Simulation summary

Formula; Case; Functional; Remark; Result
F-terminated Si(100)-(2×1), one F per dimer atom; "etch step (*Si)2(*SiF)GeF + HF(g) → (*Si)2GeF2 + *SiHF (HF breaking the Ge-Si dimer bond; Ge in place of the reacting Si atom), surface unit cell of 1.18 nm²"; r2SCAN+rVV10; not checked against measurements; "adsorption energy before reaction (negative if bound) -0.48 eV; reaction energy (from the separated reactants to the product) -0.81 eV"
amorphous SiO2 with a surface OH density of 4.1 nm⁻²; "etch step (*O)2SiF2 + CH3F(g) → (*O)SiF3 + *OCH3 (CH3F breaking the Si-O back bond; once the site has reacted with 1 HF), site: Si, initial bonds: F 1.57 Å, F 1.58 Å, O 1.60 Å, O 1.61 Å, bond broken: 1.61 Å, cell area: 1.45 nm²"; r2SCAN+rVV10; "not checked against measurements; one patch of a glass that a learned potential made; one site of one small amorphous model; the surface is metastable, as it has a lower form"; "adsorption energy before reaction (negative if bound) -0.42 eV; reaction energy (from the separated reactants to the product) -0.49 eV; reaction energy (from the separated reactants to the product, at the best site found) -0.65 eV"
fluorinated bixbyite In2O3(111), F areal density 3.4 × 10¹⁴ cm⁻²; ligand transfer F* + SiHCl(CH3)2 → Cl* + SiHF(CH3)2, which hands Cl to a top In atom (originally bonded to 3 O and 3 F), surface unit cell of 1.78 nm²; RPBE//r2SCAN+rVV10; not checked against measurements; "adsorption energy before reaction (negative if bound) 0.37 eV; reaction energy (from the separated reactants to the separated products) -0.51 eV; reaction energy (from the separated reactants to the adsorbed products, before desorption) -0.23 eV; desorption energy of the gaseous product -0.29 eV"
amorphous Al2O3 with an OH coverage of 7.2 nm⁻²; etch step HF(g) → F (on 1 Al) + H (on 1 O) (HF splitting its H-F bond, starting over Al and O), surface unit cell of 1.11 nm²; rev-vdW-DF2//r2SCAN+rVV10; "not checked against measurements; one patch of a glass that a learned potential made; the surface is metastable, as it has a lower form"; "adsorption energy before reaction (negative if bound) -0.90 eV; reaction energy (from the separated reactants to the product) -0.93 eV; energy of the same dissociation (from the separated reactants to its lowest product found, which may be bonded otherwise than in the equation) -1.24 eV"
clean Si(001) 2×1; "reaction Si2H6(g) → Si2H5* + H* (dissociative adsorption; Si2H5 goes to the Si atom and H to the As atom) at the two atoms of one dimer (bare Si and bare As), surface cell area 2.36 nm²"; HSE06-D3(BJ)//r2SCAN+rVV10; "not checked against measurements; its electronic state is in doubt"; "adsorption energy before reaction (negative if bound) -0.85 eV; reaction energy (from the separated reactants to the product) -1.42 eV"
H-covered Ge(111); "reaction SiCl4(g) + H* → SiCl3* + HCl(g) (exchange with a surface group; the two bonds swap partners) at a surface Ge atom, 1.25 nm² cell"; HSE06-D3(BJ)//r2SCAN+rVV10 with a CCSD(T) cluster correction; not checked against measurements; "adsorption energy before reaction (negative if bound) -0.35 eV; reaction energy (from the separated reactants to the separated products) 0.19 eV; reaction energy (from the separated reactants to the adsorbed products, before desorption) -0.02 eV; desorption energy of the gaseous product 0.21 eV"
H-covered Si0.5Ge0.5(001)-2×1, strained to the lattice of Si (−2.0%); "reaction PH3(g) + H* → PH2* + H2(g) (exchange with a surface group; the two bonds swap partners) at a surface Si atom, 2.36 nm² cell"; ωB97M-V//r2SCAN+rVV10 with a CCSD(T) cluster correction; "not checked against measurements; one random arrangement of the alloy"; "adsorption energy before reaction (negative if bound) -0.29 eV; reaction energy (from the separated reactants to the separated products) -0.24 eV; reaction energy (from the separated reactants to the adsorbed products, before desorption) -0.29 eV; desorption energy of the gaseous product 0.04 eV"
otherwise hydrogen-terminated 4H-SiC(0001) surface with steps one bilayer high; reaction NH3(g) → NH2* + H* (dissociative adsorption) at two neighbouring atoms of a step's edge (bare C and bare C), surface cell area 2.62 nm²; r2SCAN+rVV10; not checked against measurements; "adsorption energy before reaction (negative if bound) -1.12 eV; reaction energy (from the separated reactants to the product) -2.69 eV"